Formula, Symmetry, Case, Theory, Remark, Result
"amorphous mixed oxide of indium, gallium and zinc in the atomic proportions 1:2:1", -, "O atom (of a hydroxyl; neighbours Ga at 2.03 Å (which has 5 O), Ga at 2.05 Å (5 O), Zn at 2.22 Å (5 O); H at 0.981 Å; 0.98 Å from the defect) at interstitial H (charge +1; as a hydroxyl; nearest metals Ga at 2.4 Å, Ga at 2.4 Å, Zn at 2.4 Å, Ga at 2.7 Å and Zn at 2.9 Å)", r²SCAN, "not checked against measurements; a learned potential made the glass; without the cell's charged background, about 0.2 eV higher per unit of positive charge; with the core hole its sign may differ", "O 1s binding energy shift in the initial-state approximation, relative to the O mean in the pristine film 0.48 eV; initial-state oxygen 1s core-electron binding energy minus that of the same atom without the defect 1.42 eV"
surface step SiF2N(CH3)2(ads) → N(CH3)2(ads) + SiF2(ads) on CsCl-structured RuSi(110) with mixed Ru/Si termination, -, -, rev-vdW-DF2, -, "N-Si separation at the saddle point for the dissociating bond 2.71 angstrom; rigid-slab imaginary frequency at the first-order saddle point, given as a positive number 188 cm^-1; net charge on the adsorbate at the saddle point (Bader partitioning) -0.45 e; E_ZPE(TS) − E_ZPE(IS) -0.08 eV"
aqueous cleavage of the Si-O bond of Si(OH)3-OH by F⁻ with NH4⁺, -, "3 further explicit waters, etchant at 1 mol/L, its parts already together, associative path", r2SCAN-D4/SMD//B3LYP-D4, this method missed its lab check, Δ‡G at 25 °C (greatest increase from the reactants or any preceding local minimum) 50.3 kJ/mol; lg(k/s⁻¹) per bond from Eyring theory at 25 °C and c(preassociated etchant) = 1 mol/L 4.0
monoclinic hafnium(IV) oxide, -, "O-site H, threefold O site, charge -1, H relaxed off the site, no free-carrier scattering, 1e20 defects/cm³, averaged over directions", PBEsol (partly with r2SCAN force constants) + T-matrix and Boltzmann transport, "the same calculation in r2SCAN missed its lab check on dopants that give free carriers; the change in the bonds probably reaches beyond the atoms calculated; the host's anharmonic force constants fit less well than usual; rough, as an atom is too loosely held to be harmonic", lattice thermal conductivity κ_L at 300 K in the mass-only approximation for defect scattering 13.1 W/mK
clean ruthenium (0001) surface, -, "reaction Ru(EtCp)2 → C14H17Ru* + H* (by C-H scission; Ru(EtCp)2 = bis(ethylcyclopentadienyl)ruthenium) at a full inhibitor layer of methanethiol (bound by MeSH → CH3S* + ½ H2; 6.3 per nm²), less one molecule per cell,, 1.57 nm² cell", r2SCAN+rVV10, -, reacting C-H distance at the transition state 1.68 angstrom; reacting H-Ru distance at the transition state 1.68 angstrom; reacting C-Ru distance at the transition state 2.19 angstrom
Cl substituting for Cu at the metastable form of the coincidence interface of Al-terminated θ-CuAl2(001) with N-terminated WC-type TaN(0001), -, "most stable site, one solute atom per 1.08 nm², matched at 3:15 surface cells, rotated by 15°, TaN strained by 0.1% and -3.7%", r²SCAN, "an idealized interface, with no sites tried inside the TaN; the clean interface may be only metastable; a lower structure may exist", d_min(Cl-Al) at the Cl solute 2.37 angstrom; d_min(Cl-Cu) at the Cl solute 2.46 angstrom; d_min(Cl-N) at the Cl solute 3.10 angstrom; atoms-in-molecules (AIM) charge of the Cl solute atom -0.83 e; volume of the Voronoi polyhedron around the Cl solute 19.2 Å^3
the gas-phase dissociative electron attachment e⁻ + CH3CCl3 → CCl3CH2 + H⁻, -, "parent molecule: 1,1,1-trichloroethane", B2GP-PLYP-D3(BJ)//ωB97X-D3(BJ), not checked against measurements, reaction threshold energy from thermochemistry at 0 K 3.80 eV
"amorphous mixed oxide of indium, gallium and zinc in the atomic proportions 1:3:6", -, "Zn atom (neighbours O at 1.95, 1.96, 2.14 and 2.18 Å; nearest metal Zn at 2.91 Å; 1.96 Å from the defect) at an O vacancy (charge +1; the missing O was bonded to 4 Zn; nearest metals Zn at 1.9 Å, Zn at 2.0 Å, Zn at 2.3 Å, Zn at 2.5 Å and Zn at 2.6 Å)", LAK on r2SCAN geometries, a learned potential made the glass; it may ionize in a larger cell; this form is never the stable one in HSE06, s-projected atomic spin population (PAW sphere) 0.027 electrons; p-orbital spin population in the atom's PAW sphere 0.025 electrons; d-projected spin population within the atomic PAW sphere 0.007 electrons
aqueous-phase conversion of [Mn(NO3)(H2O)5]⁺ to [Mn(NO3)(OH)(H2O)4] with release of H⁺, -, "ligand, in any protonation state: nitrate", ωB97M-V/SMD//B3LYP-D4 with no outer waters and a literature proton hydration energy, this method missed its lab check; the method's mean absolute error on like measurements is 4.1 log units, "−log₁₀ K_a (T = 25 °C) 9.3; standard free energy of reaction (ΔG°_r, 25 °C) 52.8 kJ/mol"
gas-phase reaction Fe(CO)4(N2) → Fe(CO)4 + N2, -, -, a collision-limit estimate on ωB97M-V//PBE0-D3(BJ), "not checked against measurements; unsure, as CCSD(T) disagrees; a ground state's spin is unsure; at the collision or kT/h limit", upper-limit estimate of log10(k_∞ / s⁻¹) at T = 200 °C 13.0; upper-limit estimate of log10(k_∞ / s⁻¹) at T = 300 °C 13.1; upper-limit estimate of log10(k_∞ / s⁻¹) at T = 400 °C 13.1
amorphous In-Zn-O with In:Zn = 1:2, -, "Zn atom (bonded to 4 O; 2.44 Å from the defect) at interstitial H (charge +1; as a hydroxyl; nearest metals Zn at 2.4 Å, Zn at 2.6 Å, Zn at 2.6 Å, Zn at 2.6 Å and Zn at 2.7 Å)", r²SCAN, such values missed their lab check; a learned potential made the glass; the structure isn't a minimum in HSE06, ⁶⁷Zn quadrupolar coupling constant C_Q 25.7 MHz; electric-field-gradient (EFG) asymmetry η 0.73
amorphous In-Zn-O with In:Zn = 1:3, -, "O atom (neighbours Zn at 1.97 Å (which has 4 O), Zn at 2.07 Å (5 O), In at 2.17 Å (6 O), In at 2.24 Å (6 O); H at 2.12 Å; 2.12 Å from the defect) at interstitial H (charge 0; as H on metal; nearest metals Zn at 1.7 Å, Zn at 2.1 Å, Zn at 2.8 Å, Zn at 3.0 Å and Zn at 3.1 Å)", LAK on r2SCAN geometries, a learned potential made the glass; the structure isn't a minimum in HSE06; this form is never the stable one in HSE06, one-third of the trace of the ¹⁷O hyperfine tensor -64.0 MHz; principal ¹⁷O HFCC (smallest in magnitude) -44.0 MHz; intermediate-magnitude principal value of the ¹⁷O hyperfine tensor -44.0 MHz; principal value of A(¹⁷O) with the largest magnitude -104 MHz
bare Mo(110), -, "surface Mo atom (bonded to 10 Mo, and to O and Ru of the adsorbate; level with the adsorbate-free surface's top heavy atom; one of 3 alike) beside reacted RuO4 (split into ORu (on Mo) and 3 × O (on Mo)), coverage 0.89 per nm²", r2SCAN+rVV10, other products may be lower, smallest bonded Mo–Mo distance 2.62 angstrom; maximum Mo–Mo bond length 3.41 angstrom; surface–adsorbate Mo–O bond length 2.06 angstrom; surface–adsorbate Mo–Ru bond length 2.43 angstrom
"amorphous mixed oxide of indium, gallium and zinc in the atomic proportions 2:1:3", -, "O atom (bonded to 1 In, 1 Ga and 2 Zn at 1.97 to 2.17 Å), defect-free, quenched sample 1", r2SCAN with semicore states, such values missed their lab check; a learned potential made the glass, oxygen-17 quadrupolar coupling C_Q -3.14 MHz
O vacancy near the interface of amorphous HfO2 on single-layer MoS2, -, "4.2 Å into the amorphous HfO2 from interface 1, at a site bonded to 3 Hf", HSE06+D3(BJ), one site in one model; one charge is only metastable; a lower structure may be missing; this method missed its lab check, +2/+1 transition energy above the valence-band top of single-layer MoS2 2.74 eV; transition level below conduction band of monolayer MoS2 (+2/+1) -0.62 eV; (+2/+1) charge transition level above the VBM of amorphous HfO2 3.59 eV; (+2/+1) charge transition level below the CBM of amorphous HfO2 1.96 eV; +2/0 transition energy above the valence-band top of single-layer MoS2 2.73 eV; transition level below conduction band of monolayer MoS2 (+2/0) -0.61 eV
Al_Te in free-standing monolayer 2H-MoTe2, -, -, HSE, -, thermodynamically stable charge state with the Fermi level at mid-gap -1 e; highest accessible stable charge state q 0.00 e; q_min (stable charge states) -1 e
gas-phase oxidative addition Ru(CH3)Cp(CO) + SiH4 → RuH(SiH3)(CH3)Cp(CO), -, -, ωB97X-D3(BJ), the bond is only partly broken in the product, partial charge on the product's ruthenium atom (Hirshfeld scheme) 0.31 e
"Si(100)-p(2×2) (clean, buckled dimers)", -, "surface Si atom (bonded to 3 Si, and to C of the adsorbate; 0.3 Å below the adsorbate-free surface's top heavy atom) beside reacted AlMe2(OiPr) (split into C4H10AlO (on Si) and CH3 (on Si)), coverage 0.85 per nm²", PBEsol ΔSCF on r2SCAN+rVV10 geometries, "its lab check passed, but had no case like this; other products may be lower", silicon 2p3/2 ionisation energy referred to the adsorbate-free surface's vacuum level after calibration against a single measured line 104.52 eV; silicon 2p3/2 core-electron binding energy shift (ΔCEBE) from the same level in the substrate 0.18 eV
amorphous SiO2 with 4.1 OH per nm², -, "MoO2Cl2 adsorbed on a full inhibitor layer of 1,2,4-triazole (bound by triazole + OH* → C2H2N3* + H2O; 3.4 per nm²), less one molecule per cell,, 1.45 nm² cell", transition-state theory on HSE06-D3(BJ)//r2SCAN+rVV10, not checked against measurements; one patch of a glass that a learned potential made; the slab has a lower form; with estimated vibrations, Arrhenius parameter E_a of molecular desorption at 400 °C 1.08 eV; log10 k_des (k_des in s⁻¹) for desorption of the intact molecule at 250 °C 7.0; log10 k_des (k_des in s⁻¹) for desorption of the intact molecule at 400 °C 9.4; log10 k_des (k_des in s⁻¹) for desorption of the intact molecule at 550 °C 10.9
amorphous form of AlF3, -, "reaction Al(HCOO)* + 2 F* → Al vacancy + AlF2(HCOO)(g) at a top Al atom (originally bonded to 5 F), 1.39 nm² cell", HSE06-D3(BJ)//r2SCAN+rVV10, not checked against measurements; one site of one small amorphous model, etch product desorption energy 4.05 eV
amorphous Ga-Zn-O with Ga:Zn = 5:1, -, "O atom (bonded to 2 Ga and 2 Zn; 3.64 Å from the defect) at an O vacancy (charge +2; the missing O was bonded to 2 Ga and 2 Zn; nearest metals Ga at 2.2 Å, Ga at 2.4 Å, Zn at 2.5 Å, Zn at 2.7 Å and Ga at 3.0 Å)", LAK on r2SCAN geometries, such values missed their lab check; a learned potential made the glass; includes a lasting rearrangement of the glass, oxygen-17 quadrupolar coupling C_Q 3.46 MHz
amorphous In-Ga-Zn oxide (In:Ga:Zn = 4:2:3), -, "O atom (bonded to 3 In and 1 Ga; 3.91 Å from the defect) at interstitial H (charge -1; as H on metal; nearest metals Zn at 1.7 Å, Zn at 1.8 Å, In at 2.4 Å, In at 3.2 Å and Ga at 3.2 Å)", LAK on r2SCAN geometries, "such values missed their lab check; a learned potential made the glass; usually not the lowest form at this charge; includes a lasting rearrangement of the glass; the sign means little, as η is near 1", oxygen-17 quadrupolar coupling C_Q -1.47 MHz
low-density non-crystalline InGaZnO4 (mass density 4.75 g/cm³), -, "O atom (bonded to 1 In and 2 Ga; 2.78 Å from the defect) at interstitial H (charge -1; as a hydroxyl; nearest metals Zn at 2.3 Å, In at 2.6 Å, In at 2.7 Å, In at 2.8 Å and Ga at 2.9 Å)", LAK on r2SCAN geometries, "such values missed their lab check; a learned potential made the glass; metals trap two of the electrons, and in HSE06 such forms are almost never as stable as charge +1; includes a lasting rearrangement of the glass", oxygen-17 quadrupolar coupling C_Q 5.17 MHz
second intermediate in the aqueous cleavage of the Si-Si bond of SiH2(OH)-SiH3 (a cluster model of silicon) by HF2⁻, -, "3 further explicit waters, etchant at 1 mol/L, associative path; at this point: with the bond broken and a new group on the center", B3LYP-D4/C-PCM, -, "r(Si–Si_leaving) 4.076 angstrom; silicon–fluorine distance in the new bond 1.631 angstrom; ∠(new bond, bond to LG) 172 degrees"
ion-pair production in the gas phase (e + MoOF2 → MoOF⁺ + F⁻ + e), -, -, PBE0-D3(BJ)//ωB97X-D3(BJ), not checked against measurements, reaction threshold energy from thermochemistry at 0 K 10.75 eV
Σ3 (111)[1-10] symmetric tilt grain boundary in CsCl-type NiAl, -, "pulled along its normal at 0 K with the lateral lattice held, 32-site bicrystal 4.0 Å across at its narrowest with boundaries 14 Å apart, 450 eV cutoff, strain counted from the clean bicrystal's length, tension positive", GGA-PBEsol, -, σ_nn(ε = 18%) 24.5 GPa; σ_nn(ε = 19.5%) 24.7 GPa
gas-phase dissociative attachment (e + Al(SiCl3)Cl2 → SiCl3⁻ + AlCl2), -, -, B2GP-PLYP-D3(BJ)//ωB97X-D3(BJ), not checked against measurements, reaction threshold energy from thermochemistry at 0 K 0.14 eV
"unsupported orthorhombic TiO2(110) film (α-PbO2 type, Pbcn, 2 cation layers)", -, "indexed on a 4.5 × 5.5 × 4.9 Å cell, bare", r2SCAN on r2SCAN+rVV10 geometries, not checked against measurements; these methods wrongly put other TiO2 phases below rutile, "E − E_bulk(rutile, P42/mnm) 528.2 meV per cation; bulk energy difference ΔE (parent crystal minus P42/mnm rutile) -19.5 meV per cation"
Ba3Pb5, Cmcm, "r2SCAN structure, axes b < a < c", r2SCAN+SOC, -, Sharvin conductance per unit area through the (001) plane 0.135 ×10¹⁵ S/m²; Sharvin conductance per unit area through the (100) plane 0.129 ×10¹⁵ S/m²; Sharvin conductance per unit area through the (010) plane 0.152 ×10¹⁵ S/m²; Sharvin conductance per unit area through the (110) plane 0.150 ×10¹⁵ S/m²; Sharvin conductance per unit area through the (101) plane 0.127 ×10¹⁵ S/m²; Sharvin conductance per unit area through the (011) plane 0.152 ×10¹⁵ S/m²
fcc Cu(111) / 7 atomic planes of N-terminated rock-salt TiN(111) / hcp Ru(0001) junction, -, "listed from the bottom up, matched at 13:9:12 surface cells, strained by up to 2.5%, each crystal's close-packed rows turned from the last one's by 14° then 30°", RPBE, the same calculation in r2SCAN missed its lab check; an idealized interface, W_adh between the lower Cu slab and TiN 0.96 J/m^2; work of adhesion between the TiN and the upper Ru 1.91 J/m^2
"hydroxylated wurtzite ZnO(0001), with 5.6 bridging OH per nm²", -, "reaction OH* + aniline → NHPh* + H2O (surface group's replacement), 1.08 nm² cell", r2SCAN+rVV10, the polar slab has an unscreened field; the product isn't quite the equation's, ΔZPE of reaction (separated reactants → separated products) -0.09 eV
ditantalum silicide (Ta2Si), I4/mcm, "random distribution of Si on the Ta sublattice, 6.2 per 100 lattice sites, or 9% of the Ta sites, atoms at rest, averaged over directions", LDA + Kubo-Greenwood on PBEsol geometries, "not checked against measurements; spin-orbit coupling, which is left out, would probably raise it", ρ_0 116 uOhm cm; residual resistivity per unit defect concentration 19 μΩ cm per % of sites